Simulation summary

Q: What does QSGW give for hexagonal BaLiAs (P63/mmc)?
A: The calculated electronic band gap is 1.94 eV.